Relaxed structures from a DFT study of atomic H adsorbed on Al/Sc-terminated Al3Sc(111) precovered with 8.6 Br per nm²

They can include metastable forms and reference structures, such as a clean host or a free molecule. Learned potentials proposed many of the starting structures, and made any amorphous part.

A slab (Al48Br10HSc16), relaxed in rev-vdW-DF2 with the first 32 atoms held:
75
Lattice="11.5808 0 0 -5.7904 10.0292 0 0 0 25" pbc="T T F"
Sc 0 0 6
Al 2.895 0 6
Sc 5.79 0 6
Al 8.686 0 6
Al -1.448 2.507 6
Al 1.448 2.507 6
Al 4.343 2.507 6
Al 7.238 2.507 6
Sc -2.895 5.015 6
Al 0 5.015 6
Sc 2.895 5.015 6
Al 5.79 5.015 6
Al -4.343 7.522 6
Al -1.448 7.522 6
Al 1.448 7.522 6
Al 4.343 7.522 6
Al 1.448 0.836 8.364
Al 4.343 0.836 8.364
Al 7.238 0.836 8.364
Al 10.133 0.836 8.364
Sc 0 3.343 8.364
Al 2.895 3.343 8.364
Sc 5.79 3.343 8.364
Al 8.686 3.343 8.364
Al -1.448 5.85 8.364
Al 1.448 5.85 8.364
Al 4.343 5.85 8.364
Al 7.238 5.85 8.364
Sc -2.895 8.358 8.364
Al 0 8.358 8.364
Sc 2.895 8.358 8.364
Al 5.79 8.358 8.364
Al 5.802 1.669 10.723
Sc 8.702 1.693 10.728
Al -1.493 4.193 10.704
Al 4.358 4.186 10.73
Al 2.921 6.642 10.696
Sc 5.766 6.7 10.725
Al -1.427 9.221 10.688
Al 1.428 9.199 10.733
Al 0.045 1.645 10.76
Sc 2.921 1.672 10.768
Al 1.472 4.203 10.758
Al 7.182 4.177 10.786
Al -2.925 6.643 10.783
Sc -0.004 6.689 10.789
Al -4.377 9.185 10.757
Al 4.355 9.247 10.752
Al 4.256 7.559 12.947
Al 8.655 0.015 13.046
Al 7.187 2.43 13.034
Al -1.353 2.59 13
Al 0.026 4.935 13.048
Al 1.519 7.593 13.038
Al -2.866 9.906 13.003
Al 1.49 2.536 13.06
Al 4.396 2.597 13.118
Al 7.18 7.441 13.085
Al -1.547 7.516 13.06
Sc -0.02 10.023 13.133
Sc 2.97 5.034 13.175
Sc 8.615 4.957 13.184
Sc 0.019 0.001 13.286
H 6.95 5.572 14.092
Al 5.831 4.321 14.561
Br 4.134 0.897 15.125
Br 9.009 3.056 15.148
Br 1.243 5.096 15.229
Br 4.369 6.266 15.229
Br -1.923 6.387 15.239
Br 0.751 8.541 15.23
Br 0.817 1.789 15.28
Br -4.53 8.486 15.29
Br 3.883 9.754 15.256
Br 5.987 3.605 16.767

A slab (Al48Br10HSc16), relaxed in rev-vdW-DF2 with the first 32 atoms held:
75
Lattice="11.5808 0 0 -5.7904 10.0292 0 0 0 25" pbc="T T F"
Sc 0 0 6
Al 2.895 0 6
Sc 5.79 0 6
Al 8.686 0 6
Al -1.448 2.507 6
Al 1.448 2.507 6
Al 4.343 2.507 6
Al 7.238 2.507 6
Sc -2.895 5.015 6
Al 0 5.015 6
Sc 2.895 5.015 6
Al 5.79 5.015 6
Al -4.343 7.522 6
Al -1.448 7.522 6
Al 1.448 7.522 6
Al 4.343 7.522 6
Al 1.448 0.836 8.364
Al 4.343 0.836 8.364
Al 7.238 0.836 8.364
Al 10.133 0.836 8.364
Sc 0 3.343 8.364
Al 2.895 3.343 8.364
Sc 5.79 3.343 8.364
Al 8.686 3.343 8.364
Al -1.448 5.85 8.364
Al 1.448 5.85 8.364
Al 4.343 5.85 8.364
Al 7.238 5.85 8.364
Sc -2.895 8.358 8.364
Al 0 8.358 8.364
Sc 2.895 8.358 8.364
Al 5.79 8.358 8.364
Al 5.79 1.663 10.719
Al 1.477 4.218 10.678
Al -2.855 6.643 10.743
Sc 0.005 6.682 10.744
Al 2.896 6.691 10.746
Sc 5.824 6.693 10.684
Al -4.392 9.217 10.737
Al -1.446 9.221 10.741
Al 1.398 9.201 10.686
Al 4.36 9.227 10.736
Sc 8.661 1.646 10.788
Al 0.01 1.657 10.788
Sc 2.885 1.691 10.792
Al -1.475 4.165 10.758
Al 4.317 4.213 10.753
Al 7.267 4.208 10.751
Al 0.032 4.916 12.948
Al 4.279 7.518 12.907
Al 7.135 2.543 13.008
Al 10.124 2.517 13.035
Al 4.342 2.622 13.031
Al 5.758 5.026 13.045
Al -1.462 7.539 13.036
Al -4.299 7.56 12.963
Al -2.92 9.968 13.015
Al 1.354 2.575 13.108
Al 1.394 7.613 13.128
Al 2.835 9.909 13.094
Sc 5.733 0.04 13.176
Sc 2.852 5.093 13.196
Sc -2.883 5.002 13.306
Sc 5.742 9.989 13.317
H 4.388 6.136 13.96
Br 6.769 1.465 15.208
Br -1.666 6.533 15.249
Br 6.636 8.168 15.217
Br -1.845 9.908 15.224
Br 0.971 1.545 15.29
Br 9.686 3.251 15.282
Br 3.659 3.51 15.252
Br 6.749 4.925 15.274
Br 1.795 6.517 15.324
Br 3.778 9.721 15.333

A slab (Al48Br10HSc16), relaxed in rev-vdW-DF2 with the first 32 atoms held:
75
Lattice="11.5808 0 0 -5.7904 10.0292 0 0 0 25" pbc="T T F"
Sc 0 0 6
Al 2.895 0 6
Sc 5.79 0 6
Al 8.686 0 6
Al -1.448 2.507 6
Al 1.448 2.507 6
Al 4.343 2.507 6
Al 7.238 2.507 6
Sc -2.895 5.015 6
Al 0 5.015 6
Sc 2.895 5.015 6
Al 5.79 5.015 6
Al -4.343 7.522 6
Al -1.448 7.522 6
Al 1.448 7.522 6
Al 4.343 7.522 6
Al 1.448 0.836 8.364
Al 4.343 0.836 8.364
Al 7.238 0.836 8.364
Al 10.133 0.836 8.364
Sc 0 3.343 8.364
Al 2.895 3.343 8.364
Sc 5.79 3.343 8.364
Al 8.686 3.343 8.364
Al -1.448 5.85 8.364
Al 1.448 5.85 8.364
Al 4.343 5.85 8.364
Al 7.238 5.85 8.364
Sc -2.895 8.358 8.364
Al 0 8.358 8.364
Sc 2.895 8.358 8.364
Al 5.79 8.358 8.364
Al 0.004 1.667 10.732
Al 5.76 1.665 10.745
Sc 8.677 1.693 10.742
Al -1.496 4.2 10.741
Al 1.458 4.205 10.749
Al 4.368 4.178 10.746
Al 7.201 4.197 10.693
Al 2.94 6.649 10.705
Sc 0.024 6.687 10.739
Al -4.388 9.204 10.676
Al -1.446 9.187 10.742
Al 1.429 9.214 10.738
Al 4.354 9.216 10.748
Sc 2.884 1.665 10.759
Al -2.936 6.668 10.779
Sc 5.783 6.696 10.86
Al 7.154 2.517 12.971
Al -1.427 2.588 13.029
Al 1.419 2.57 13.033
Al -1.494 7.455 13.04
Al 1.549 7.562 12.996
Al -2.932 9.919 13.021
Al 2.895 10.019 13.027
Al 4.332 2.576 13.079
Al -0.046 5.002 13.058
Sc -0.034 9.987 13.15
Sc -0.012 0.034 13.174
Sc 2.943 5.038 13.154
Sc 8.506 5.027 13.22
Al -4.327 7.626 13.238
Al 4.269 7.608 13.208
H 6.599 5.446 13.511
Al 5.896 4.209 14.568
Br 4.074 0.877 15.107
Br 7.477 0.888 15.052
Br -0.023 8.018 15.103
Br 0.875 1.541 15.227
Br 1.183 4.927 15.23
Br -2.056 3.575 15.258
Br 4.343 5.929 15.319
Br 4.534 9.12 15.368
Br -3.542 6.858 15.461
Br 6.173 3.529 16.794

A slab (Al48Br10HSc16), relaxed in rev-vdW-DF2 with the first 32 atoms held:
75
Lattice="11.5808 0 0 -5.7904 10.0292 0 0 0 25" pbc="T T F"
Sc 0 0 6
Al 2.895 0 6
Sc 5.79 0 6
Al 8.686 0 6
Al -1.448 2.507 6
Al 1.448 2.507 6
Al 4.343 2.507 6
Al 7.238 2.507 6
Sc -2.895 5.015 6
Al 0 5.015 6
Sc 2.895 5.015 6
Al 5.79 5.015 6
Al -4.343 7.522 6
Al -1.448 7.522 6
Al 1.448 7.522 6
Al 4.343 7.522 6
Al 1.448 0.836 8.364
Al 4.343 0.836 8.364
Al 7.238 0.836 8.364
Al 10.133 0.836 8.364
Sc 0 3.343 8.364
Al 2.895 3.343 8.364
Sc 5.79 3.343 8.364
Al 8.686 3.343 8.364
Al -1.448 5.85 8.364
Al 1.448 5.85 8.364
Al 4.343 5.85 8.364
Al 7.238 5.85 8.364
Sc -2.895 8.358 8.364
Al 0 8.358 8.364
Sc 2.895 8.358 8.364
Al 5.79 8.358 8.364
Al 5.791 1.655 10.694
Al 1.462 4.221 10.671
Al 4.316 4.202 10.734
Al -2.847 6.639 10.726
Al 2.912 6.677 10.707
Sc 5.822 6.692 10.715
Al -4.379 9.215 10.741
Al -1.446 9.239 10.714
Al 1.441 9.182 10.704
Sc 8.658 1.646 10.804
Al 0.001 1.651 10.777
Sc 2.878 1.703 10.785
Al -1.466 4.168 10.763
Al 7.26 4.212 10.757
Sc 0.018 6.708 10.773
Al 4.365 9.2 10.756
Al 4.266 7.494 12.93
Al -1.436 2.532 13.033
Al 4.356 2.61 13.015
Al 7.119 2.553 13.006
Al 0.034 4.92 12.963
Al -4.259 7.578 12.978
Al -1.497 7.563 13.015
Al -2.9 10.003 13.02
Sc 5.782 0.024 13.088
Al 1.351 2.578 13.092
Al 5.759 5.043 13.054
Al 2.879 9.967 13.106
Sc 2.854 5.075 13.191
Al 1.375 7.507 13.151
Sc -2.886 5.017 13.306
Sc 5.757 10.001 13.319
H 1.422 9.02 13.973
Br 6.74 1.535 15.196
Br 3.695 3.501 15.225
Br -1.509 6.487 15.216
Br 6.65 8.212 15.215
Br -1.805 9.849 15.199
Br 0.994 1.573 15.29
Br 9.664 3.249 15.272
Br 6.764 5.003 15.278
Br 3.784 9.783 15.348
Br 2.002 6.49 15.374
